Calculations on Ti<sub>2</sub>DyNaO<sub>6</sub> in R3 with r²SCAN yield an energy relative to the most stable decomposition products of 50 meV per atom.

Calculations on NaScTi2O6 in P21/m with HSE06 yield an energy relative to the most stable decomposition products of 26 meV per atom.

With r²SCAN, we obtain for ZnMg<sub>4</sub>Sr in Cmcm an energy relative to the most stable decomposition products of 15 meV per atom.

Calculations on NbTiLuO<sub>6</sub> in Cm with HSE06 yield an energy relative to the most stable decomposition products of 21 meV per atom.

Calculations on Ga<sub>3</sub>InZn in I4mm with r²SCAN yield an energy relative to the most stable decomposition products of 52 meV per atom and a DOS at the Fermi level of 0.33 per eV per atom.

With r²SCAN, we obtain for CrAuSeS in R3m an energy relative to the most stable decomposition products of 8 meV per atom.

With r²SCAN, we obtain for NbNa<sub>3</sub>O<sub>4</sub> in P1 an energy relative to the most stable decomposition products of 83 meV per atom.

With r²SCAN+rVV10, we obtain for CaCs<sub>2</sub>SiTe<sub>4</sub> in I-42m an energy relative to the most stable decomposition products of 56 meV per atom.

With r²SCAN+rVV10, we obtain for Zr3AsTe3 in P63/m an energy relative to the most stable decomposition products of 16 meV per atom and a DOS at the Fermi level of 0.52 per eV per atom.

Calculations on AgLi<sub>3</sub>S<sub>2</sub> in Ibam with r²SCAN+rVV10 yield an energy relative to the most stable decomposition products of 13 meV per atom.

Calculations on CdNa<sub>2</sub>Se<sub>2</sub> in Ibam with r²SCAN+rVV10 yield an energy relative to the most stable decomposition products of 38 meV per atom.

Calculations on Hg2GaTe3I in P1 with r²SCAN+rVV10 yield an energy relative to the most stable decomposition products of 23 meV per atom.

With r²SCAN+rVV10, we obtain for PtP<sub>2</sub>H<sub>2</sub> in Pbca an energy relative to the most stable decomposition products of 88 meV per atom.

Calculations on MoO<sub>3</sub>·H<sub>2</sub>O in P2<sub>1</sub> with r²SCAN+rVV10 yield an energy relative to the most stable decomposition products of -5 meV per atom.

With r²SCAN+rVV10, we obtain for In<sub>2</sub>BaSb<sub>2</sub> in P-6m2 an energy relative to the most stable decomposition products of 26 meV per atom and a DOS at the Fermi level of 0.01 per eV per atom.

Calculations on ThTe in P63/mmc with r²SCAN yield an energy relative to the most stable decomposition products of 8 meV per atom and a DOS at the Fermi level of 0.63 per eV per atom.

With r²SCAN, we obtain for BaB<sub>2</sub>C<sub>4</sub> in Ama2 an energy relative to the most stable decomposition products of -29 meV per atom and a DOS at the Fermi level of 0.00 per eV per atom.

With r²SCAN+rVV10, we obtain for CaHSeI in Ima2 an energy relative to the most stable decomposition products of 36 meV per atom.

With r²SCAN, we obtain for LiAsO<sub>2</sub> in Iba2 an energy relative to the most stable decomposition products of 23 meV per atom.

Calculations on rhombohedral TiBaO<sub>3</sub> in R3m with r²SCAN yield an energy relative to the most stable decomposition products of -41 meV per atom.

With r²SCAN, we obtain for Ti<sub>3</sub>B<sub>4</sub>Sb in P-6m2 an energy relative to the most stable decomposition products of 104 meV per atom and a DOS at the Fermi level of 0.30 per eV per atom.

With r²SCAN+rVV10, we obtain for RbB2F7 in C2 an energy relative to the most stable decomposition products of 19 meV per atom.

With r²SCAN, we obtain for AlW<sub>8</sub>VSi<sub>2</sub> in P4<sub>2</sub>/mmc an energy relative to the most stable decomposition products of 31 meV per atom and a DOS at the Fermi level of 0.45 per eV per atom.

With r²SCAN+rVV10, we obtain for K8Li6Be6GeF30 in P3 an energy relative to the most stable decomposition products of 30 meV per atom.